DFT results

RPA@r2SCAN run on WMo2CrC4 (space group Pmm2), Pmm2 order with 22% unlike pairs finished: ΔE relative to the Pmm2 ordered structure (44% unlike pairs) = 0.842 meV per atom
PET-OMAD-S (machine-learned potential) run on orthorhombic AlGaNAs (space group Pmm2), ordered Pmm2 structure with 67% unlike-atom pairs finished: ΔE relative to the Pmm2 ordered structure (44% unlike pairs) = -2.701 meV per atom